DFT results

| formula | symmetry | functional | bandgap difference (lowest direct − fundamental, DD-r2SCANH) [eV] |
|---|---|---|---|
| Cs10MoAs14O3SI2 | P1 | DD-r²SCANH with spin-orbit coupling | 0.04 |
| BaZrSe3 | Pnma | DD-r²SCANH with spin-orbit coupling | 0.00 |
| Al<sub>4</sub>Si<sub>4</sub>C<sub>7</sub> | R-3m, #166 | DD-r²SCANH | 0.72 |
| SrZrO3 | Imma | DD-r²SCANH with spin-orbit coupling | 0.14 |
| Rb2YSbSe2S2 | R-3m | DD-r²SCANH with spin-orbit coupling | 0.61 |
| YPO<sub>4</sub> | Pnma, #62 | DD-r²SCANH with spin-orbit coupling | 0.06 |
| HgTaF<sub>6</sub> | P-1, #2 | DD-r²SCANH with spin-orbit coupling | 0.06 |
| TeO3 | C2/c | DD-r²SCANH with spin-orbit coupling | 0.22 |
| KTlBr<sub>4</sub> | Pnma, #62 | DD-r²SCANH with spin-orbit coupling | 0.00 |
| LuSbO<sub>4</sub> | P2/c, #13 | DD-r²SCANH with spin-orbit coupling | 0.06 |
| AlPO4 | P-43m | DD-r²SCANH | 1.04 |
| AlBO3 | C2/c | DD-r²SCANH | 0.24 |
| Lu2Zr2O7 | Amm2 | DD-r²SCANH with spin-orbit coupling | 0.02 |
| Ca2SnS4 | Fdd2 | DD-r²SCANH with spin-orbit coupling | 0.14 |
| NaLiPdSe<sub>2</sub> | Cmc2<sub>1</sub>, #36 | DD-r²SCANH with spin-orbit coupling | 0.57 |
| BaZr(BO<sub>3</sub>)<sub>2</sub> | R-3c, #167 | DD-r²SCANH with spin-orbit coupling | 0.00 |
| Mg<sub>2</sub>NbN<sub>3</sub> | Ccc2, #37 | DD-r²SCANH with spin-orbit coupling | 0.32 |
| MgSiO<sub>3</sub> | Pnma, #62 | DD-r²SCANH | 0.00 |
| orthorhombic Pb<sub>3</sub>O<sub>4</sub> | - | DD-r²SCANH with spin-orbit coupling | 0.00 |
| SrLuAgTe<sub>3</sub> | Cmcm, #63 | DD-r²SCANH with spin-orbit coupling | 0.29 |
| LiBaNbTe4 | I-4 | DD-r²SCANH with spin-orbit coupling | 0.00 |
| BaScAlTe<sub>4</sub> | I-4, #82 | DD-r²SCANH with spin-orbit coupling | 0.33 |
| SrCdHf<sub>2</sub>O<sub>6</sub> | Pmn2<sub>1</sub>, #31 | DD-r²SCANH with spin-orbit coupling | 0.02 |
| PbWS<sub>4</sub> | I4<sub>1</sub>/a, #88 | DD-r²SCANH with spin-orbit coupling | 0.15 |